Calculated properties

According to HSE06+D3, NH4IBr2 [P-42m] has a calculated band-gap energy of 1.93 eV.
At the r²SCAN level, LiSbO3 [Pnma] shows a density ρ of 5.74 g/cm3, an E_compound − E_competing phases of 40 meV atom⁻¹ and a cohesive energy per atom of 4.34 eV atom⁻¹.
At the r²SCAN+rVV10 level, ThBN [Cmcm] shows a calculated band-gap energy of 0.00 eV.
At the r²SCAN, from the optical spectrum level, Pd2B (palladium boride) [P-3m1] shows a plasma frequency of the Drude term of 6.96 eV.
According to r²SCAN, KTaMoO6 [R3m] (gap: G0W0, wavelength: 285, thickness: 500) has a calculated E_P at the smallest direct gap of 0.10 eV.
At the PBEsol level, PtGaSi (platinum gallium silicide) [F-43m] shows a formation enthalpy of -0.55 eV atom⁻¹.
According to rev-vdW-DF2, ScSCl [P21/m] has a density ρ of 2.69 g/cm3.
At the r²SCAN+rVV10 level, Cs3As2Cl9 [P-3m1] shows a calculated smallest direct gap of 2.65 eV.
At the Boltzmann equation in PET-MAD, on a structure that the potential relaxed and DFT didn't level, AcCl3 [P63/m] (temperature: 300) shows a directionally averaged lattice contribution to the thermal conductivity at 300 K (MLFF + BTE) of 1.66 W/m·K, a lattice thermal conductivity along the most conductive direction at 300 K from the Boltzmann transport equation with a machine-learned potential of 2.81 W/m·K, a Boltzmann-transport lattice thermal conductivity κ_l along the poorest-conducting direction at 300 K from a machine-learned force field of 1.09 W/m·K, a ratio of κ_L along the most conductive direction to that along the least conductive at 300 K (Boltzmann transport, ML interatomic potential) of 2.57, an average isotopically pure lattice thermal conductivity at 300 K (BTE, machine-learning potential) of 1.67 W/m·K and a phonon ⟨Γ/ω⟩ at 300 K (MLIP, BTE) of 3.3 %.
At the LDA level, NbTe (niobium telluride) [Fm-3m] shows a density ρ of 8.41 g/cm3 and a total DOS at the Fermi energy of 1.63 per eV per atom.
According to r²SCAN, Na3TbCl6 [R3] (remark: without LO-TO splitting) has a top zone-centre optical mode of 266 1/cm.
According to HSE06, YB3O6 [P-6c2] has a calculated smallest direct gap of 6.05 eV.